Crystal	Space group	Case	Functional	Remark	Result	observed
neutral Fe atom interacting with a neutral Ir atom in vacuum	-	lowest electronic state found, relative to the separate atoms	scalar-relativistic PBE0	not checked against measurements	two-body interaction energy at 0.7 Å separation 718.4 eV; two-body interaction energy at 0.8 Å separation 402.6 eV; two-body interaction energy at 0.9 Å separation 233.1 eV	-
bare Cu(111) slab	-	methoxo(methyl)bis(methylcyclopentadienyl)hafnium adsorbed on a full inhibitor layer of aniline (bound by aniline → C6H6N* + ½ H2; 5.4 per nm²), less one molecule per cell,, 1.48 nm² cell	r2SCAN+rVV10	-	closest H···C contact, H of the molecule to C of an inhibitor 2.57 Å; precursor Hf height relative to the top of the undisturbed layer (highest heavy atom) 4.1 Å; Bader net charge of the adsorbate 0.00 e	-
amorphous InGaZnO4 of low density (4.75 g/cm³)	-	O atom (bonded to 2 Ga and 1 Zn; 3.58 Å from the defect) at an O vacancy holding two H (charge 0; as two H on metals; the missing O was bonded to 2 In, 1 Ga and 1 Zn; nearest metals In at 2.0 Å, Ga at 2.3 Å, In at 2.5 Å, Zn at 2.5 Å and Zn at 3.4 Å)	LAK on r2SCAN geometries	such values missed their lab check; a learned potential made the glass	¹⁷O quadrupole coupling C_Q (eQV_zz/h) 5.04 MHz	-
As substituting for Si at the Σ5 (210)[001] symmetric tilt grain boundary in diamond-cubic Si	-	substituting for Si on the boundary plane, charge 0, one solute atom per 0.99 nm²	r²SCAN	not checked against measurements; a carrier is delocalized, so it depends on the cell's size	solute segregation energy, referenced to a substitutional site in bulk Si (negative values favour segregation) -0.07 eV	-
Mo((CH3)3CN)2(N(CH3)2)2 adsorbed on Si-terminated hexagonal MoSi2(10-11)	-	-	rev-vdW-DF2	some starts fell apart, so it may be short-lived	shortest Mo-Si distance (adsorbate Mo, surface Si) 2.82 Å; shortest molybdenum-molybdenum bond from adsorbate to surface 3.19 Å; shortest N-Si distance (adsorbate N, surface Si) 1.74 Å; longest C-C bond length in the adsorbate 1.55 Å; longest Mo-N bond length in the adsorbate 2.40 Å; longest C-N bond length in the adsorbate 1.51 Å	-
the gas-phase dissociative electron attachment e⁻ + PtMe3(OH) → PtMe3 + OH⁻	-	-	CCSD(T)//ωB97X-D3(BJ)	not checked against measurements	thermochemical onset at 0 K 1.42 eV	-
an N vacancy with added F near the interface of Si3N4 on Si(001)	-	0.1 Å into the Si from interface 1	HISS	one site in one model; not checked against measurements	passivation energy relative to F2 molecules (negative if exothermic) with the Fermi level at Si midgap -5.19 eV; ΔE_pass (from HF, 1/2 H2 released, E_F at Si midgap, negative if exothermic) -2.15 eV	-
layered hexagonal (held flat) GaN with Sc on 41.7% of the cation sites	-	stress-free, one quasi-random Ga28Sc20N48 cell	GGA-PBEsol	-	unit-cell edge length a 3.488 Å; c lattice parameter 4.505 Å	-
ferroelectric o-phase (Pca21) Hf0.5Zr0.5O2 (001) layer between two grounded Ti-terminated TiN (111) contacts	-	8 cation planes thick, ordered alloy, rock-salt TiN strained to fit the film, abrupt single-domain model, polarization counted from cubic fluorite, with 1/2 N added for each outermost cation at its top interface, polarized toward the top interface	r2SCAN+rVV10	the same calculation in HSE06 missed its lab check; a band edge is near the Fermi level in r2SCAN+rVV10, so carriers may spill into the film	electron barrier height for polarization directed away from the interface 0.83 eV; φ_Bn at the interface where P points from the film into the electrode 0.30 eV; p-type Schottky barrier with polarisation pointing away from the interface 3.75 eV; hole Schottky barrier height with polarization pointing toward the interface 4.28 eV	-
TiN(111), with a full layer of O in the places of the next N	-	band of the symmetric Ti-O stretch of O bonded to three Ti (mixed with the motion of the slab's own bonds; the 2nd highest in wavenumber of 3 such; 11 modes per cell), 0.9 nm² cell	rev-vdW-DF2	such values missed their lab check in r2SCAN+rVV10; an idealized termination	intensity-weighted band centre (harmonic) 536 cm-1	-
otherwise H-covered 4H-SiC(11-20)	-	reaction SiF4(g) → SiF3* + F* (dissociative adsorption; SiF3 goes to the C atom and F to the Si atom) at two bonded surface atoms (bare Si and bare C), 1.07 nm² cell	transition-state theory on HSE06-D3(BJ)//r2SCAN+rVV10	r2SCAN+rVV10 missed its lab check on barriers	log₁₀ of the rate of crossing the barrier from the gas, per free site, in s⁻¹, at p = 1 Torr and T = 1100 °C 2.7; log₁₀ of the rate of crossing the barrier from the gas, per free site, in s⁻¹, at p = 1 Torr and T = 1350 °C 2.7; log₁₀ of the rate of crossing the barrier from the gas, per free site, in s⁻¹, at p = 1 Torr and T = 1600 °C 2.7; common logarithm of the rate constant in s⁻¹ for the adsorbed reactant to cross the barrier at 1100 °C 11.0	-
CH3O* on Al/Co-terminated CoAl(110)	-	0.91 nm² cell	RPBE//rev-vdW-DF2	not checked against measurements; the surface itself rearranges; the program warned about an electronic state	adlayer formation energy per adsorbate at 12.1 nm⁻², from CH4(g), H2O(g) and H2(g) 1.80 eV	-
an isolated pair of neutral Sc and La atoms	-	lowest electronic state found, positive if the La end is positive	scalar-relativistic r2SCAN	-	electric dipole moment μ(r = 1.3 Å) 0.22 D; electric dipole moment μ(r = 1.4 Å) 0.98 D; electric dipole moment μ(r = 1.5 Å) 1.04 D; electric dipole moment μ(r = 1.6 Å) 0.91 D; electric dipole moment μ(r = 1.8 Å) 0.93 D; electric dipole moment μ(r = 2 Å) 0.50 D	-
Si-Si cleavage reaction between F⁻(aq) and the SiH2(OH)-SiH2OH cluster model of silicon	-	3 further explicit waters, etchant at 1 mol/L, associative path	ωB97M-V/C-PCM//B3LYP-D4	this method missed its lab check	activation free energy at 25 °C (largest rise from the reactants or any earlier minimum) 52.1 kJ/mol; log10 of the pseudo-first-order Eyring rate constant per bond in s⁻¹ at 25 °C and 1 mol/L etchant 3.7	-
PrAlO3	R-3c	-	GGA-PBEsol	-	ε(0) (at 0 K) 24.2	-
bare W(110) versus amorphous Si3N4 with 4.3 NH2 and 4.3 NH per nm²	-	initial uptake of HfI4 after the inhibitor acetylacetone (enol) (100 Pa; a layer with a one-molecule gap in each cell wherever it stays), precursor at 10 Pa	transition-state theory on optB88-vdW//r2SCAN+rVV10 (no better than guessing on published processes)	r2SCAN+rVV10 missed its lab check on sticking probabilities; first steps on ideal surfaces, not a film's selectivity; one patch of a glass that a learned potential made; the slab has a lower form; this approach missed its lab check on selectivity; uptake on Si3N4 may be too high; uptake on W(110) may be too high	log10(R_W(110)/R_Si3N4) for uptake at 150 °C 0.0	-
wurtzite GaN	-	substitutional As impurity at the Ga site, net spin 1 μB at charge +1 and 0 μB at charge 0	r²SCAN	one charge is never the lowest (negative U); this method missed its lab check	donor level (+1/0) above E_v 1.93 eV; donor level (+1/0) below E_c 0.44 eV	GaN (P63mc): defect level above the valence band = 0.6 eV (for As, donor-like state, approximate value)
Al+W co-substituted Hf0.5Zr0.5O2 with the tetragonal P42/nmc structure (cation-site fractions: 12.5% Al, 6.25% W)	-	stress-free, one quasi-random Hf13Zr13Al4W2O64 cell	HSE	not checked against measurements; the tetragonal cell is distorted, and is tetragonal only on average	shortest pseudocubic lattice parameter 5.027 Å; middle pseudocubic lattice parameter 5.045 Å; longest pseudocubic axis 5.234 Å	-
zinc blende Ge0.5Si0.5	-	substitutional Sn impurity at the Ge site, in the growth that favours it most, with chemical potentials relative to the elements of 0 eV for Sn and 0 eV for Ge	r2SCAN with HSE06 band edges	not checked against measurements	energy of formation for net charge 0 with the electron chemical potential at the VBM 0.56 eV; defect formation energy E^f for a mid-gap Fermi level 0.56 eV	-
indium gallium oxide (amorphous, 3 In per 1 Ga)	-	In atom (bonded to 6 O at 2.10 to 2.44 Å), defect-free, quenched sample 4	r2SCAN with semicore states	such values missed their lab check, which had only other elements; a learned potential made the glass	¹¹⁵In nuclear quadrupole coupling constant (C_Q) -133 MHz	-
amorphous SiOCN network in which 11% of the atoms are hydrogen (simulation cell Si40O40N18C10H14)	-	one Ar atom	rev-vdW-DF2 on r2SCAN+rVV10 geometries	not checked against measurements; the glass is a bond-switching model	energy barrier for permeation from the gas phase to the highest saddle point on the most favourable path through the glass, median across 5 simulation cells 1.18 eV; median percolation barrier for diffusion through 5 glass cells, each measured from its deepest site 1.45 eV	-
reaction Pt(CH3)3(Cp)* → Pt(cyclo[CCHCHCHCH])(CH3)3* + H* on Si-terminated PtSi(011) (axes b < a < c)	-	-	rev-vdW-DF2	this method missed its lab check	forward barrier E_a,fwd, referenced to the adsorbed reactant 0.64 eV; E_TS relative to the gas-phase reactant -0.19 eV	-
an adlayer of CH3C on Al/Sc-terminated Al3Sc(111)	-	1.16 nm² cell	rev-vdW-DF2	not checked against measurements	average formation energy per adsorbed species at 0.9 per square nanometre, relative to CH4 and H2 in the gas phase 2.01 eV; average formation energy per adsorbed species at 2.6 per square nanometre, relative to CH4 and H2 in the gas phase 1.95 eV; average formation energy per adsorbed species at 3.4 per square nanometre, relative to CH4 and H2 in the gas phase 1.91 eV; average formation energy per adsorbed species at 6.9 per square nanometre, relative to CH4 and H2 in the gas phase 1.93 eV	-
Pb/F co-substituted rutile TiO2 (1 Ti-site Pb and 2 O-site F per 8 f.u.)	-	lowest arrangement found, stress-free, space group Imm2	GGA-PBEsol	not checked against measurements	theoretical band-gap energy 2.06 eV	-